Within harmonic transition-state theory on rev-vdW-DF2, the reaction Ru(cyclo[CH2CHCHCHCHCH])(cymene)* → Ru(cymene)* + cyclo[CH2CHCHCHCHCH]* on Ru(10-11) (cymene: p-cymene) (remark: this method missed its lab check on barriers; an adsorbate's ring lies on the surface, and has nearly left its metal; only an estimate, as no saddle converged) is found to have a log10 of the forward rate constant in s⁻¹ (200 °C) of 11.5, a log10 of the forward rate constant in s⁻¹ (300 °C) of 11.7 and a log10 of the forward rate constant in s⁻¹ (400 °C) of 11.9.